Calculated properties

r²SCAN gives AlB2-type niobium diboride (P6/mmm) a net spin moment of 0.00 μB/atom.

r²SCAN gives scandium orthoniobate (I4$_1$/a) a net spin moment of 0.00 μB/atom.

optB86b-vdW predicts that AlGaPSe (R-3m) has a net spin moment of 0.00 μB/atom.

r²SCAN predicts that Zn$_2$Ni$_4$Ca (P4$_2$/mnm) (remark: the magnetic order is undecided) has a net spin moment of 0.00 μB/atom.

r²SCAN predicts that PtPd$_3$Y$_2$Ba$_2$ (Pmm2) has a net spin moment of 0.00 μB/atom.

r2SCAN+rVV10 gives PtKRbGe (P3m1) a net spin moment of 0.00 μB/atom.

r²SCAN predicts that Ga$_8$NiHf$_2$ (P4/mmm) has a net spin moment of 0.00 μB/atom.

r²SCAN gives Ni$_3$Pr$_2$As$_2$P$_2$ (P-4m2) (remark: 4f moments left out) a net spin moment of 0.00 μB/atom.